Computed values

According to HSEsol, AlInP2 (space group I-42d) has a net spin moment of 0.00 μ_B/atom.
According to r²SCAN+rVV10, TiCsBr3 (space group Pm-3m) has a heat of formation of -1.63 eV per atom.
At the hybrid DFT (HSE06) level, vanadium(V) chloride (space group C2/m) shows a theoretical band gap of 2.02 eV.
According to DFT (PBE), BeCo2Ta (space group Fm-3m) has a net spin moment of 0.24 μ_B/atom.
According to r²SCANh, MnNaH3 (space group P4/mmm) has a heat of formation of -0.16 eV per atom.
At the r²SCAN+rVV10 level, AuGaO2 (space group R-3m) shows a net spin moment of 0.00 μ_B/atom.
According to DFT (r2SCAN), Ta6Zr2C7 (space group Fm-3m) has a V/N of 12.2 Å³/atom.
According to DFT (PBE), Zn2FeZr6 (space group P-62m) has a net spin moment of 0.00 μ_B/atom.
According to DFT (r2SCAN), Mo2Er2C3 (space group C2/m) has a heat of formation of -0.49 eV per atom.
At the hybrid DFT (HSE06) level, TlAgHgTe2 (space group Pnma) shows a theoretical band gap of 0.88 eV.
According to DFT (r2SCAN), GaTc2Ti (space group P4/mmm) has a heat of formation of -0.32 eV per atom.
At the DFT (r2SCAN) level, ZrTiAgZn (space group F-43m) shows a V/N of 18.2 Å³/atom.
According to DFT (r2SCAN), Co21Re2B6 (space group Fm-3m) (remark: the magnetic order is undecided) has a net spin moment of 0.82 μ_B/atom.
According to PBEsol+DMFT at 600 K, paramagnetic, CoAcO3 (space group Pm-3m) (double counting: following, kelvin: 600) has a DMFT bandgap E_g in the PM phase of 0.0 eV, a max. long-lived local moment m_z (DMFT, PM phase) of 1.7 μ_B and a maximum DMFT instantaneous local moment √⟨m_z²⟩ of 2.06 μ_B.
According to hybrid DFT (HSE06), LiH2PO4 (space group Fdd2) has a theoretical band gap of 7.94 eV.
At the r²SCAN+rVV10 level, MnNiO3 (space group P21/m) shows a heat of formation of -1.66 eV per atom.
According to r²SCAN+U+rVV10, VCrTeBr3 (space group Pmm2) (remark: the magnetic order is undecided) has a net spin moment of 1.00 μ_B/atom.
At the DFT (r2SCAN) level, Ag3F8 (space group P21/c) (remark: the magnetic order is undecided) shows a max. atomic moment of 0.54 μ_B, a net magnetization of 0.00 T and an energy change from FM to the most stable non-FM ordering of -1 meV per magnetic atom.
At the r²SCAN+rVV10 level, Sr(OH)2 (space group Pnma) shows a theoretical band gap of 4.77 eV.
According to hybrid DFT (HSE06), tricalcium magnesium disilicate (space group C2/c) has a heat of formation of -3.09 eV per atom. Experiment gives Ca3MgSi2O8 (merwinite, P21/c) a formation enthalpy of -4567.7 kJ/mol (298 K).
According to DFT (r2SCAN), VNbScB6 (space group P-6m2) has a V/N of 9.0 Å³/atom.
At the DFT (r2SCAN) level, OsCr2O6 (space group P42/mnm) shows a net spin moment of 0.00 μ_B/atom.
At the hybrid DFT (HSE06) level, strontium zinc tungstate (space group C2/m) shows a theoretical E_g^dir of 4.80 eV, a volumetric mass density of 6.91 g/cm^3 and a signed distance to the hull of all other phases (positive above) of 1 meV/atom.
At the a test of r²SCAN+U's magnetic order (no splitting calculated) level, LiNiFeF6 (space group P42nm) shows an average altermagnetic splitting ⟨ΔE⟩ from HSE06 of 0.000 eV.